Calculated properties

Ca6SeS4 in C2/m, monoclinic was studied in SCAN0 (remark: doubtful: it includes the strain energy of another functional's geometry), where its mixing energy relative to Ca6S5 and Ca6Se5 in the C2/m structure equals 4.017 meV/atom.